Calculated properties

Crystal & Space group & Method & Result \\
\hline
C8H24Ge4MnN2S10 & I-4 & r²SCAN+rVV10 & second-order elastic constant C16 0.3 GPa \\
LaSc2Cu4Al & R-3m & r²SCAN & second-order elastic constant C11 116 GPa; second-order elastic constant C12 46.5 GPa; second-order elastic constant C13 58.9 GPa; second-order elastic constant C33 85.7 GPa; second-order elastic constant C44 24.8 GPa; second-order elastic constant C14 2.0 GPa \\
Ca2IrCuAl & Imm2 & r²SCAN & second-order elastic constant C11 138 GPa; second-order elastic constant C12 46.0 GPa; second-order elastic constant C13 58.4 GPa; second-order elastic constant C22 98.2 GPa; second-order elastic constant C23 43.8 GPa; second-order elastic constant C33 134 GPa \\
TaFeRuPt & Pmmm & r²SCAN & second-order elastic constant C11 398 GPa; second-order elastic constant C12 220 GPa; second-order elastic constant C13 189 GPa; second-order elastic constant C22 336 GPa; second-order elastic constant C23 181 GPa; second-order elastic constant C33 346 GPa \\
Ca4PdZn3 & Pmm2 & r²SCAN & second-order elastic constant C44 21.8 GPa; second-order elastic constant C55 19.1 GPa; second-order elastic constant C66 26.2 GPa \\
ZnAlCrS4 & Imma & r²SCAN & second-order elastic constant C11 171 GPa; second-order elastic constant C12 42.1 GPa; second-order elastic constant C13 71.9 GPa; second-order elastic constant C22 171 GPa; second-order elastic constant C23 72.1 GPa; second-order elastic constant C33 142 GPa \\
C6H4Cl2N2NiO & P2/c & r²SCAN+rVV10 & second-order elastic constant C11 55.5 GPa; second-order elastic constant C12 13.5 GPa; second-order elastic constant C13 10.5 GPa; second-order elastic constant C22 42.2 GPa; second-order elastic constant C23 19.8 GPa; second-order elastic constant C33 58.0 GPa \\
Y3Se2S2 & C2/m & r²SCAN+rVV10 & second-order elastic constant C11 85.0 GPa; second-order elastic constant C12 42.0 GPa; second-order elastic constant C13 34.8 GPa; second-order elastic constant C22 118 GPa; second-order elastic constant C23 23.3 GPa; second-order elastic constant C33 114 GPa \\
BiCo4O8 & C2/m & r²SCAN+U & second-order elastic constant C11 309 GPa; second-order elastic constant C12 75.6 GPa; second-order elastic constant C13 65.6 GPa; second-order elastic constant C22 304 GPa; second-order elastic constant C23 58.9 GPa; second-order elastic constant C33 192 GPa \\
Cs2SiSe2S & C2/m & r²SCAN+rVV10 & second-order elastic constant C11 29.5 GPa; second-order elastic constant C12 4.6 GPa; second-order elastic constant C13 12.0 GPa; second-order elastic constant C22 40.3 GPa; second-order elastic constant C23 6.4 GPa; second-order elastic constant C33 37.4 GPa \\
κ-Hf9W4Ni & - & r²SCAN & second-order elastic constant C11 227 GPa; second-order elastic constant C12 106 GPa; second-order elastic constant C13 117 GPa; second-order elastic constant C33 254 GPa; second-order elastic constant C44 62.8 GPa \\
Zr4NS5 & C2/m & r²SCAN & second-order elastic constant C44 59.1 GPa; second-order elastic constant C55 41.5 GPa; second-order elastic constant C66 58.0 GPa; second-order elastic constant C15 3.3 GPa; second-order elastic constant C25 -7.8 GPa; second-order elastic constant C35 -10.8 GPa \\